Within r2SCAN meta-GGA, an O atom (neighbours In at 2.03 Å (which has 4 O), In at 2.12 Å (5 O), In at 2.25 Å (5 O), In at 2.30 Å (6 O); 1.85 Å from the defect) at an O vacancy (charge +2; the missing O was bonded to 2 In and 1 Zn; nearest metals In at 2.3 Å, In at 2.4 Å, Zn at 2.8 Å, In at 2.8 Å and In at 3.1 Å) in amorphous 2:1:2 indium-gallium-zinc oxide (remark: such values missed their lab check; a learned potential made the glass) is found to have a quadrupole coupling C_Q of ¹⁷O of -1.62 MHz and a field-gradient asymmetry η of 0.48.